Calculated properties

[DFT (LDA)] tetragonal polymorph of Hf0.5Zr0.5O2 (P42/nmc) with 9.38% of its cation sites taken by Sc and 9.38% by P, fully relaxed, single Hf13Zr13Sc3P3O64 SQS (remark: not checked against measurements; the tetragonal cell is distorted, and is tetragonal only on average; the cell is held, and may deform if free): mean optical permittivity = 5.08
[r²SCAN+rVV10] bare Pt(111), O atom (bonded to 3 Pt of the surface) of reacted O3 (split into O2 (on Pt) and O (on Pt)), coverage 0.94 per nm² (remark: other products may be lower): shortest bond length O-Pt (to the surface) = 2.02 Å, longest bond length O-Pt (to the surface) = 2.03 Å, height above the adsorbate-free surface's top heavy atom = 1.1 Å
[PBEsol ΔSCF on r²SCAN+rVV10 geometries] O-covered Ir(111) (0.25 ML, fcc sites, 2×2), Si atom (bonded to 2 Cl, and to O and Ir of the surface) of intact adsorbed SiCl2, θ = 0.98 nm⁻² (remark: not checked against measurements; a bond of the surface opens): core-level Si 2p3/2 binding-energy shift (relative to Si bonded to 2 Cl in gaseous SiCl2, after adding the adsorbate-free surface's work function) = -2.82 eV
[HISS] Ga vacancy near the interface of coherently strained Al0.25Ga0.75N on GaN(0001), GaN side of interface 1, 1.0 Å in, Ga-face GaN(0001) in contact with Al0.25Ga0.75N, bonded to 4 N, E_F at VBM of GaN, against α-Ga (remark: one site in one model; a hybrid's energy for a metal is a doubtful reference; not checked against measurements): formation energy (charge 0) = 8.02 eV, formation energy (charge -1) = 9.75 eV, formation energy (charge -2) = 12.04 eV, formation energy (charge -3) = 14.74 eV
[r²SCAN ΔSCF] amorphous oxide of In and Zn in the atomic ratio 2:1, O atom (neighbours Zn at 1.96 Å (which has 5 O), In at 2.12 Å (6 O), In at 2.17 Å (6 O), In at 2.42 Å (6 O)), no defects, quench #8 (remark: not checked against measurements; a learned potential made the glass): core-level O 1s binding-energy shift (relative to its element's mean in the defect-free film) = -0.49 eV
[r²SCAN on HSE06 geometries] aluminum nitride, complex of Al-site B and Al-site Mg, charge +1, spin 1, about Cs symmetry, nucleus: Al with 4 N at 1.87 to 1.91 Å, 6.03 Å from the atom with the most spin (remark: the isotropic part lacks core polarization): isotropic ²⁷Al hyperfine coupling a = -11.7 MHz, axial ²⁷Al hyperfine coupling b (A∥ = a + 2b) = 0.65 MHz
[LAK on r²SCAN geometries] amorphous In-Ga-Zn oxide (In:Ga:Zn = 1:2:1), O atom (bonded to 2 Ga and 2 Zn; 3.25 Å from the defect) at an O vacancy holding one H (charge -1; as H on metal; the missing O was bonded to 1 In, 1 Ga and 1 Zn; nearest metals Ga at 1.6 Å, Zn at 1.7 Å, In at 2.5 Å, Zn at 3.2 Å and Ga at 3.2 Å) (remark: such values missed their lab check; a learned potential made the glass; metals trap two of the electrons, and in HSE06 such forms are almost never as stable as charge +1): quadrupole coupling C_Q of ¹⁷O = -2.10 MHz
[RPBE//r²SCAN+rVV10] amorphous SiO2 with a surface OH concentration of 4.1 per nm², reaction O-H* + O-AlBr2* → (O)2AlBr* + HBr (later ligand exchange; following O-H* + AlBr3 → O-AlBr2* + HBr; the grafted Al is bonded to one O and one OH of the surface), periodic surface cell, 1.45 nm² (remark: not checked against measurements; one patch of a glass that a learned potential made; other bonds change too): reaction energy (to the separated products) = 1.30 eV, reaction energy (to the adsorbed products, before desorption) = 0.95 eV, desorption energy of the gaseous product = 0.35 eV